With LDA, we obtain for a 2D slab of Ga₂SeS (space group P6₃mc, hexagonal) (2 layers) a m_e* of 0.17 mₑ.
With r²SCAN, we obtain for a 2D slab of Pb₃Bi₅SbTe₁₂ a m_e* of 0.11 mₑ.